| compound | space group | method | remark | result |
|---|---|---|---|---|
| ordered Cd0.5Hg0.5BeTe2 | P3m1 | TASK | - | hole eff. mass (directional harmonic avg.) 0.301 m_0 |
| CaSnN2 | I-42d | TASK | - | hole eff. mass (directional harmonic avg.) 1.120 m_0 |
| Ca2LaFeO6 | Fm-3m | DFT (PBEsol) | not the ground state; doubtful | hole eff. mass (directional harmonic avg.) 1.884 m_0 |
| Al4BAs5 | R3m | optB88-vdW | - | hole eff. mass (directional harmonic avg.) 0.151 m_0 |
| CsRbAu2 | P4/mmm | DFT (PBEsol) | - | hole eff. mass (directional harmonic avg.) 0.131 m_0; VRH shear modulus G 8.16 GPa; aggregate Young's modulus Y (VRH) 20.87 GPa; elastic modulus C11 23.09 GPa; elastic modulus C12 11.83 GPa |
| Pb3Sn3Se2Te4 | C2/m | mBJ | - | hole eff. mass (directional harmonic avg.) 0.099 m_0 |
| CdHg2Zn2Se5 | R3m | DFT (r2SCAN) | doubtful: the gap is so narrow that the bands may be inverted | hole eff. mass (directional harmonic avg.) 0.106 m_0 |
| Cd2GeSiN4 | I-4 | optB88-vdW | - | hole eff. mass (directional harmonic avg.) 1.099 m_0 |
| Sc2CdO4 | R3m | vdW-DF-cx+U | - | hole eff. mass (directional harmonic avg.) 1.477 m_0 |
| SrCu2S2 | I4/mmm | DFT (r2SCAN) | - | hole eff. mass (directional harmonic avg.) 1.507 m_0 |
| NaAuF2 | P6_3/mmc | r2SCAN+rVV10 | - | hole eff. mass (directional harmonic avg.) 1.373 m_0; median energy of optical excitations 4.859 eV |
| Li2YScI8 | C2/m | optB88-vdW | doubtful | hole eff. mass (directional harmonic avg.) 0.914 m_0 |